{"formula": "monoclinic Ga2O3", "case": "substitutional Hf on the Ga site next to substitutional C on the O site, most stable configuration of each charge state", "xc": "HSE06 hybrid DFT", "remark": "the pair may not be bound; not checked against measurements", "ΔEf (q = +1, EF = E_VBM) at a hydrostatic volume change ΔV/V0 = -1.5% [meV]": 200, "ΔEf (q = +1, EF = E_VBM) at a hydrostatic volume change ΔV/V0 = +1.5% [meV]": -197, "change in defect formation energy at -2% biaxial strain in the (001) plane for charge state +1, with the Fermi level at the VBM [meV]": 761, "change in defect formation energy at +2% biaxial strain in the (001) plane for charge state +1, with the Fermi level at the VBM [meV]": -605, "strain-induced shift in formation energy for charge state q = +1 with EF at the valence band maximum, uniaxial stress along [100], ε = -1% [meV]": 140, "strain-induced shift in formation energy for charge state q = +1 with EF at the valence band maximum, uniaxial stress along [100], ε = +1% [meV]": -131}
{"formula": "zinc-blende GaP", "case": "substitutional Si on the Ga site next to substitutional Si on the Ga site, most stable configuration of each charge state", "xc": "HSE06 hybrid DFT", "remark": "the pair may not be bound; not checked against measurements", "ΔEf (q = +2, EF = E_VBM) at a hydrostatic volume change ΔV/V0 = -1.5% [meV]": -47, "ΔEf (q = +2, EF = E_VBM) at a hydrostatic volume change ΔV/V0 = +1.5% [meV]": 45, "change in defect formation energy at -2% biaxial strain in the (001) plane, most favorable orientation, charge state +2, Fermi level at the VBM [meV]": 80, "change in defect formation energy at +2% biaxial strain in the (001) plane, most favorable orientation, charge state +2, Fermi level at the VBM [meV]": 336, "formation enthalpy change of the defect in charge state +2 with uniaxial loading along [110] to -1% strain, preferred orientation, Fermi energy at the valence-band edge [meV]": 99, "formation enthalpy change of the defect in charge state +2 with uniaxial loading along [110] to +1% strain, preferred orientation, Fermi energy at the valence-band edge [meV]": 83}
{"formula": "monoclinic ZrO2", "sg": "P21/c, monoclinic", "case": "O self-interstitial next to substitutional Ta on the Zr site, most stable configuration of each charge state", "xc": "HSE06 hybrid DFT", "remark": "not checked against measurements", "ΔEf (q = -1, EF = E_VBM) at a hydrostatic volume change ΔV/V0 = -1.5% [meV]": -55, "ΔEf (q = -1, EF = E_VBM) at a hydrostatic volume change ΔV/V0 = +1.5% [meV]": 74, "change in defect formation energy at -2% biaxial strain in the (001) plane for charge state -1, with the Fermi level at the VBM [meV]": -116, "change in defect formation energy at +2% biaxial strain in the (001) plane for charge state -1, with the Fermi level at the VBM [meV]": 186, "strain-induced shift in formation energy for charge state q = -1 with EF at the valence band maximum, uniaxial stress along [100], ε = -1% [meV]": -59, "strain-induced shift in formation energy for charge state q = -1 with EF at the valence band maximum, uniaxial stress along [100], ε = +1% [meV]": 71}
{"formula": "diamond cubic Si", "case": "substitutional Se impurity next to a substitutional Pt impurity, most stable configuration of each charge state", "xc": "HSE06 hybrid DFT", "remark": "the spin is unsure", "formation energy relative to the unstrained crystal at -1.5% hydrostatic volume strain, defect charge 0 [meV]": 15, "formation energy relative to the unstrained crystal at +1.5% hydrostatic volume strain, defect charge 0 [meV]": -18, "formation energy shift for q = 0 under -2% in-plane biaxial strain on (001), energetically preferred orientation [meV]": -170, "formation energy shift for q = 0 under +2% in-plane biaxial strain on (001), energetically preferred orientation [meV]": -247, "change in defect formation energy at -1% strain under uniaxial stress along [110] for charge state 0, most favorable orientation [meV]": -126, "change in defect formation energy at +1% strain under uniaxial stress along [110] for charge state 0, most favorable orientation [meV]": -59}
{"formula": "4H-SiC", "sg": "P63mc, hexagonal", "case": "interstitial N atom next to substitutional S on the C site, most stable configuration of each charge state", "xc": "HSE06 hybrid DFT", "remark": "not checked against measurements", "ΔEf (q = +1, EF = E_VBM) at a hydrostatic volume change ΔV/V0 = -1.5% [meV]": 420, "ΔEf (q = +1, EF = E_VBM) at a hydrostatic volume change ΔV/V0 = +1.5% [meV]": -408, "change in defect formation energy at +2% biaxial strain in the (001) plane for charge state +1, with the Fermi level at the VBM [meV]": -1222, "formation enthalpy change of the defect in charge state +1 with uniaxial loading along [100] to -1% strain, preferred orientation, Fermi energy at the valence-band edge [meV]": 172, "formation enthalpy change of the defect in charge state +1 with uniaxial loading along [100] to +1% strain, preferred orientation, Fermi energy at the valence-band edge [meV]": -316}
{"formula": "baddeleyite-type HfO2", "case": "substitutional S on the O site next to substitutional Mg on the Hf site, most stable configuration of each charge state", "xc": "HSE06 hybrid DFT", "remark": "not checked against measurements", "ΔEf (q = -2, EF = E_VBM) at a hydrostatic volume change ΔV/V0 = -1.5% [meV]": 142, "ΔEf (q = -2, EF = E_VBM) at a hydrostatic volume change ΔV/V0 = +1.5% [meV]": -139, "change in defect formation energy at -2% biaxial strain in the (001) plane for charge state -2, with the Fermi level at the VBM [meV]": 603, "change in defect formation energy at +2% biaxial strain in the (001) plane for charge state -2, with the Fermi level at the VBM [meV]": -520, "strain-induced shift in formation energy for charge state q = -2 with EF at the valence band maximum, uniaxial stress along [100], ε = -1% [meV]": 94, "strain-induced shift in formation energy for charge state q = -2 with EF at the valence band maximum, uniaxial stress along [100], ε = +1% [meV]": -99}
{"formula": "alpha-Al2O3", "sg": "R-3c, rhombohedral", "case": "substitutional Ge on the Al site next to substitutional Cl on the O site, most stable configuration of each charge state", "xc": "HSE06 hybrid DFT", "remark": "not checked against measurements", "ΔEf (q = -2, EF = E_VBM) at a hydrostatic volume change ΔV/V0 = -1.5% [meV]": 746, "ΔEf (q = -2, EF = E_VBM) at a hydrostatic volume change ΔV/V0 = +1.5% [meV]": -744, "change in defect formation energy at -2% biaxial strain in the (001) plane for charge state -2, with the Fermi level at the VBM [meV]": 1524, "change in defect formation energy at +2% biaxial strain in the (001) plane for charge state -2, with the Fermi level at the VBM [meV]": -1976, "formation enthalpy change of the defect in charge state -2 with uniaxial loading along [100] to -1% strain, preferred orientation, Fermi energy at the valence-band edge [meV]": 208, "formation enthalpy change of the defect in charge state -2 with uniaxial loading along [100] to +1% strain, preferred orientation, Fermi energy at the valence-band edge [meV]": -389}
{"formula": "zinc-blende CdTe", "case": "substitutional Cl on the Te site, most stable configuration of each charge state", "xc": "HSE06 hybrid DFT", "remark": "not checked against measurements", "ΔEf (q = +1, EF = E_VBM) at a hydrostatic volume change ΔV/V0 = -1.5% [meV]": -1, "change in defect formation energy at -2% biaxial strain in the (001) plane, most favorable orientation, charge state +1, Fermi level at the VBM [meV]": 48, "change in defect formation energy at +2% biaxial strain in the (001) plane, most favorable orientation, charge state +1, Fermi level at the VBM [meV]": 82}